DFT results

We ran r²SCAN on Nb2SnO6 [P-3m1, #164] (at 2 GPa) and found that its hole conductivity effective mass (directional harmonic mean) is 1.520 m₀.

We ran GGA-PBEsol on MnZn4S5 [P3m1] (-2.4% biaxial strain in the (11-20) plane) and found that its total magnetic moment per atom is 0.5 Bohr magnetons per atom.

We ran SCAN on GeSiO4 [Cmmm, #65] (at 6 GPa) and found that its hole conductivity effective mass (directional harmonic mean) is 1.278 m₀.

We ran GGA-PBEsol on rhombohedral Al4C3 (+3% biaxial strain in the (11-20) plane) and found that its out-of-plane strain normal to (11-20) is -1.415 %.

When CuAu-ordered GaAlN2 (-1.5% uniaxial strain along [001]) is calculated with PET-MAD-S 1.6+D3(BJ) (machine-learned potential), the strain energy is 1.261 meV per atom and the uniaxial stress (tension positive) is -2.560 GPa.

When MgHg3Te4 [Pm, #6] is calculated with r2SCANh, the calculated electronic band gap is 0.7 eV.

We ran DFT-LDA on FeTe2 [P-3m1, #164] (remark: not the ground state) and found that its density of states within about 0.2 eV of the Fermi energy is 1.167 states/eV per atom, its Fermi-surface average of v_F is 2.467 10⁵ m/s, its degree of spin polarisation around E_F is -64.33 % and its largest local spin magnetic moment μ_spin is 1.169 μB.

When Sc2GaAlO6 [P-6m2, #187] is calculated with GGA-PBE, the conduction-band effective mass is 0.56 m₀.

We ran r²SCAN on Pb2ZrSnO6 [P4/mmm, #123] (remark: doubtful: it includes the strain energy of another functional's geometry) and found that its formation enthalpy is -2.2 eV atom⁻¹.

We ran GGA-PBEsol on GaAl6As5Sb2 [R3m, #160] (+1.6% biaxial strain in the (0001) plane, other dimensions held) and found that its strain energy is 5.880 meV per atom and its direction-averaged in-plane stress σ_ip (positive for tension) is 2.342 GPa.

When Fe4STe3 [Pmm2, #25] (+1% biaxial strain in the (100) plane) is calculated with r²SCAN, the total magnetic moment per atom is 1.2 Bohr magnetons per atom.

When TaRuNiCo [Pmmm, #47] is calculated with GGA-PBEsol, the formation enthalpy is -0.3 eV atom⁻¹.

As measured, GaAs (F-43m) has a shear modulus of 46.6 GPa, a Young's modulus of 117 GPa, a C11 of 119 GPa (zincblende, 300 K, recommended value), a C12 of 53.4 GPa (cubic, 298 K) and a C44 of 59.4 GPa (zinc blende). We ran r²SCAN on ZB GaAs and found that its G_VRH is 46.14 GPa, its E_Hill is 114.2 GPa, its elastic tensor component C11 is 116.1 GPa, its elastic tensor component C12 is 50.93 GPa and its elastic tensor component C44 is 58.25 GPa.

When MgZnO2 [Cm] (+1.5% uniaxial strain along [001]) is calculated with r²SCAN, the hole conductivity effective mass (directional harmonic mean) is 0.979 m₀.

When AgCrVO4 [Cmcm, #63] is calculated with PBE+U, the a is 5.835 angstrom, the unit-cell parameter b is 9.019 angstrom and the lattice parameter c is 6.944 angstrom.

When AuCu2 [I4/mmm] (-1% uniaxial strain along [110]) is calculated with GGA-PBEsol, the a is 3.024 angstrom, the lattice parameter c is 8.681 angstrom, the density is 13.55 g/cm^3, the mean nearest-neighbor separation is 2.524 angstrom, the shortest Cu–neighbor distance in the first coordination shell is 2.468 angstrom and the longest Cu bond length in the first coordination shell is 3.097 angstrom.

Experiment gives LuGaO3 (phase not stated) a density of 8.8 g/cm³. We ran GGA-PBEsol on LuGaO3 [Cm, #8] and found that its density is 5.968 g/cm^3, its mean nearest-neighbor separation is 1.881 angstrom, its a is 5.631 angstrom, its unit-cell parameter b is 10.69 angstrom, its lattice parameter c is 5.478 angstrom and its conventional unit cell angle β is 98.77 deg.

We ran rigid-ion Morse (force field) on Mg2Zn3O5 [R3m, #160] (at 8 GPa) and found that its atomic volume is 11 A^3/atom.

When HfMoN2 [P-6m2] is calculated with GGA-PBEsol (remark: without LO-TO splitting), the ω_max(Γ) is 555 cm-1.

When ZnSiPSb [Pmm2, #25] is calculated with GGA-PBE, the density of states within about 0.2 eV of the Fermi energy is 0.158 states/eV per atom and the Fermi-surface average of v_F is 3.103 10⁵ m/s.

When Sr3Bi2O8 [R-3m, #166] (on the lattice of Sr3V2O8) is calculated with GGA-PBEsol, the hole conductivity effective mass (directional harmonic mean) is 0.519 m₀.

We ran GGA-PBEsol on Y2Sc3N5 [C2/m, #12] (+3% uniaxial strain along [100], other dimensions held) and found that its strain energy is 12.27 meV per atom and its uniaxial stress (tension positive) is 10.79 GPa.

We ran PBE0 on BiSb [R3m, #160] and found that its calculated electronic band gap is 0.6 eV.

We ran WC on Mn5FeGe2 [Amm2, #38] (+4.5% shear strain between [100] and [010]) and found that its total magnetic moment per atom is 1.1 Bohr magnetons per atom.

We ran GGA-PBE on CaLa2SnO6 [R-3, #148] and found that its atomic volume is 15 A^3/atom.

When SrSnO3 [I4/mcm, #140] (on the lattice of SrTiO3) is calculated with GGA-PBE, the mean nearest-neighbor separation is 2.095 angstrom and the ⟨d⟩ from the Sn site to its 6 NNs is 2.004 angstrom.

We ran GGA-PBE on SiGe2C [P-4m2, #115] (+1.5% uniaxial strain along [100]) and found that its lowest q = 0 optical phonon frequency ν_opt (minus sign if imaginary) is 126.3 cm-1.

When Mn2PtPdNi4 [Pmmm] is calculated with GGA-PBEsol, the atomic volume is 12 A^3/atom.

We ran GGA-PBEsol on Pb5In3 [P3m1] and found that its atomic volume is 28 A^3/atom.

We ran r²SCAN on MgLaAlO4 [I4mm, #107] and found that its hole conductivity effective mass (directional harmonic mean) is 2.000 m₀.

When TiSnS3Se [P3m1, #156] (+2.4% biaxial strain in the (0001) plane, other dimensions held) is calculated with PBE+D3(BJ), the strain energy is 10.68 meV per atom and the direction-averaged in-plane stress σ_ip (positive for tension) is 3.255 GPa.

Experiment gives GaN (F-43m) an electronic permittivity of 5.35 (zinc blende, single crystal, 300 K) and a refractive index of 2.3 (sphalerite, 298 K, average between LO phonon and gap (n infinity)). We ran GGA-PBE on zinc-blende GaN [F-43m] and found that its orientationally averaged electronic relative permittivity ε_r,∞ is 6.150, its isotropically averaged refractive index n(λ → ∞) is 2.480 and its optical anisotropy Δn (n_e − n_o) is 0.000.